| compound | space group | case | method | density of states within about 0.2 eV of the Fermi energy [states/eV per atom] | strain energy [meV atom⁻¹] | half-trace of the in-plane stress tensor (compression negative) [GPa] |
|---|---|---|---|---|---|---|
| cobalt platinum palladium silicide (CoPt2PdSi4) | Pm | (100)-plane biaxial strain: +1% | PBE | 0.310 | 2.395 | 2.756 |